Calculated properties

HSE gives nitrogen incorporated in place of oxygen in a low-density amorphous InGaZnO4 network (mass density 4.75 g/cm³) (oxygen site, original nearest neighbors: Zn 2.06 Å, In 2.07 Å, In 2.09 Å) (remark: a learned potential made the glass; not checked against measurements, and a related check on crystals missed; one site in one model) an energy change on filling the oxygen vacancy from ½N2 (charge 0 before and -1 after, Fermi level at the conduction band edge, negative if favourable) of 1.27 eV and an energy change on filling the oxygen vacancy from ½N2 (charge +2 before and -1 after, Fermi level at the conduction band edge, negative if favourable) of 0.02 eV.